According to PBE0-D3(BJ), the gas-phase reaction Pt(MeCp)Me3 + HF → PtMe3F + MeCpH (remark: not checked against measurements; the saddle lies below the separated products; the barrier from the reactants' complex may be much higher) has an enthalpy of activation at 298 K (one step, relative to separated reactants) of 52.2 kJ/mol and a ΔS_act at 298 K, 1 bar (one step, reactants at infinite separation) of -147 J/(mol K).
According to CCSD(T)//PBE0-D3(BJ), the gas-phase reaction As(NHMe)3 → AsH(NHMe)2 + HN=CH2 (remark: not checked against measurements) has a one-step enthalpy of the transition state relative to the reactants at 298 K of 221.6 kJ/mol.